{"compound": "RbNbO3 in its ilmenite form", "system": "cell relaxed at zero pressure", "method": "r2SCAN+rVV10", "remark": "not checked against measurements; the perovskite cell is probably only metastable; the ilmenite-type cell's phonons weren't tested", "energy relative to the perovskite phase [meV per formula unit]": 16.1}
{"compound": "lithium-doped ZnSe (F-43m) with a dopant concentration of 3.4×10²⁰ atoms/cm³ (1.56% of the zinc replaced)", "system": "neutral dopants on a regular lattice, r2SCAN cell of the dopant-free crystal, SOC off", "method": "r2SCAN", "remark": "the same calculation in HSE06 missed its lab check", "computed change in the band gap (undoped host with as many holes in jellium) [eV]": 0.009, "rise of the absorption edge (undoped host with as many holes in jellium) [eV]": 0.195, "optical effective mass (undoped host with as many holes in jellium) [m_e]": 0.682, "unscreened plasma energy (undoped host with as many holes in jellium) [eV]": 0.833}